compound; space group; case; functional; remark; result
beta-Ga2O3; C2/m; Ti on Ga's site next to interstitial H, charge +1, spin 1/2, on the Ga site with 6 O at a mean 2.00 Å, about C1 symmetry, nucleus: Ga with 4 O at 1.83 to 1.88 Å, 3.46 Å from the atom with the most spin; hybrid DFT (HSE06); "rough, as it's sensitive to the k-mesh; the isotropic part lacks core polarization"; "principal ⁶⁹Ga hyperfine value (smallest in size) 15.5 MHz; principal ⁶⁹Ga hyperfine value (middle in size) 15.9 MHz; principal ⁶⁹Ga hyperfine value (largest in size) 17.9 MHz"
(0001)-oriented α-quartz (SiO2) with 9.7 × 10¹⁴ geminal surface hydroxyls per cm²; -; etch step (*O)2SiF2 + ClF3(g) → (*O)SiF3 + *OClF2 (ClF3 breaking the Si-O back bond), 1.44 nm² supercell; transition-state theory on HSE06-D3(BJ)//r²SCAN+rVV10; "r2SCAN+rVV10 missed its lab check on barriers; a lower path may exist; this method's largest rise lies between other states"; "log10 of the rate of crossing the barrier in s⁻¹ (from the gas at 1 Torr, per free site, 25 °C) -19.3; log10 of the rate of crossing the barrier in s⁻¹ (from the gas at 1 Torr, per free site, 250 °C) -10.9; log10 of the rate of crossing the barrier in s⁻¹ (from the gas at 1 Torr, per free site, 600 °C) -6.3; log10 of the rate constant of crossing the barrier in s⁻¹ (from the adsorbed state, 25 °C) -15.2; log10 of the rate constant of crossing the barrier in s⁻¹ (from the adsorbed state, 250 °C) -3.9; log10 of the rate constant of crossing the barrier in s⁻¹ (from the adsorbed state, 600 °C) 2.1"
Si(100)-(2×1), with one I on each dimer atom; -; etch step (*Si)2(*SiI)SiI → the surface without it + SiI2(g) (SiI2 leaving, with its neighbour's I), 1.18 nm² cell; r²SCAN+rVV10; "includes the strain of a crowded layer; the saddle may be that of another motion"; zero-point correction to the activation barrier -0.10 eV
P42/nmc tetragonal HfO2, La on 6.25% of cation sites, compensating O vacancies on 1.56% of O sites; -; lattice-matched to the polar phase's (111) plane under -1% biaxial strain, own minimum-energy orientation, cation disorder from a single Hf30La2O63 SQS; DFT (r2SCAN); "the same calculation in r2SCAN+rVV10 missed its lab check; the tetragonal cell is distorted, and is tetragonal only on average"; energy relative to the polar Pca21 film 28.6 meV per formula unit
Al diffusion along the Σ7(321)[-111] STGB in fcc Rh; -; -; RPBE; the same calculation in r2SCAN missed its lab check; "energy of the substitutional Al above the most stable state of Al there 0.00 eV; energy of the pair of substitutional Al and a vacancy on Rh sites above the most stable state of Al there 0.83 eV; energy of the Al interstitial or interstitialcy above the most stable state of Al there 0.81 eV"
ordered Hf0.5Zr0.5O2; Cmmm; potassium on the zirconium site; DFT (r2SCAN); this charge state isn't settled; "Bader charge of the K atom (defect charge +1) 0.82 e; Bader charge of the K atom (defect charge -3) 0.80 e"
Sc(MeCp)3 adsorbed on Al/Sc-terminated Al3Sc(111) precovered with 3.4 C2H5 per nm²; -; 2.03 nm² surface supercell; RPBE//rev-vdW-DF2; "the same calculation in rev-vdW-DF2 missed its lab check on clean surfaces; the surface itself rearranges; the layer rearranges into a higher form than its reference, and a lower one may exist"; "adsorption energy (negative if bound) 1.49 eV; change in adsorption energy from the clean surface (positive if weaker) 1.62 eV"
hydroxylated anatase TiO2 (001) facet with 4.7 singly coordinated OH groups per nm²; -; "C atom (in C9H21O6Ti; bonded to H, O and 2 C; one of 2 alike) of the adsorbed product of the step O-Ti(OiPr)3* + O3 → O-Ti(OiPr)2(OCMe2-OOOH)* (earlier: Ti(OiPr)4 binds at O-H and loses OiPr as iPrOH), surface coverage 0.78 nm⁻²"; r²SCAN ΔSCF on r²SCAN+rVV10 geometries; "not checked against measurements; the real surface's full reconstruction is left out; the product may have lower forms"; "core-level C 1s binding-energy shift (relative to C bonded to H, O and 2 C in gaseous Ti(OiPr)4) -0.46 eV; initial-state part of the C 1s shift (relative to C bonded to H, O and 2 C in gaseous Ti(OiPr)4) 0.48 eV"